DFT results

Formula & Space group & Case & Functional & Remark & Enthalpy of formation [eV per atom] & experiment \\
\hline
Ni$_{7}$Ta & P$\bar{6}$m2 & - & rVV10 & doubtful: it includes the strain energy of another functional's geometry & -0.11 & - \\
Ba6InAu & I4/mmm & - & HSE06 & - & -0.28 & - \\
alpha-vanadium pentoxide & - & - & HSE06+D3(BJ) & - & -2.26 & formation enthalpy -370.6 kcal/mol (298.15 K) \\
As$_{2}$HfSn$_{2}$Zr & I$\bar{4}$m2 & - & r²SCAN & - & -0.56 & - \\
CaPtSb2 & P4/nmm & - & GGA-PBEsol & - & -0.68 & - \\
CdMgTe$_{6}$Zn$_{4}$ & P3m1 & - & LDA & - & -0.33 & - \\
V8Re & I4/mmm & - & PET-OMat-S (machine-learned potential) & - & -0.12 & - \\
Ca$_{3}$Cu$_{7}$MgZn & R$\bar{3}$m & ordering with R$\bar{3}$m symmetry, 100% of pairs unlike & PET-OMat-S (machine-learned potential) & - & -0.14 & - \\
Fe$_{3}$Mo & Pm$\bar{3}$n & - & r²SCAN & doubtful & 0.16 & - \\
Ca$_{2}$NbO$_{4}$ & I4/mmm & - & LDA & - & -3.33 & - \\
C$_{4}$MoNb$_{3}$V$_{2}$ & P3m1 & - & PET-OMat-S (machine-learned potential) & - & -0.23 & - \\
FeMnNi$_{6}$ & P4/mmm & - & PET-OMat-S (machine-learned potential) & - & -0.11 & - \\
NiPtRuV & Pmmm & - & GGA-PBEsol & - & -0.32 & - \\
AuPdSn & R3m & - & r²SCAN & - & -0.20 & - \\
Ba3Sr2PbO6 & C2 & - & MACE-MPA-0+D3(BJ) (machine-learned potential) & - & -2.55 & - \\
LiO$_{4}$RbW & P6$_{3}$ & - & AM05 & - & -2.26 & - \\
Ti2V2C3N & R-3m & - & HSE06 & - & -1.02 & - \\
C$_{18}$H$_{12}$N$_{4}$ & P$\bar{1}$ & - & r2SCAN+D3(BJ) & - & 0.06 & - \\
Ge$_{2}$Te$_{5}$ & C2/m & - & WC & doubtful: it relaxed to a cell whose proportions differ from the given one's by over 8% & 0.00 & - \\
NbO$_{6}$Sr$_{2}$Ti & I4/m & - & vdW-DF2 & - & -3.44 & - \\
As$_{2}$Sc$_{3}$Se & C2/m & C2/m ordered phase & MACE-MPA-0 (machine-learned potential) & - & -1.50 & - \\
Zr4MoN5 & R-3m & - & HSE06 & doubtful: it includes the strain energy of another functional's geometry & -1.53 & - \\
Ge$_{2}$Pd$_{4}$Si$_{2}$W$_{2}$Zr & Immm & - & HSE06 & - & -0.43 & - \\
Sr2CoB2O6 & C2/m & - & BEEF-vdW & doubtful: it includes the strain energy of another functional's geometry & -2.45 & - \\